First-principles data

## ZrCuSiAs-type LaZnAsO in No. 129
DFT (PBEsol) results
cell volume per atom: 18.4 Å^3/atom

## BaBi2ZrO6 in R-3, at 3 GPa
DFT-LDA results
cell volume per atom: 16.0 Å^3/atom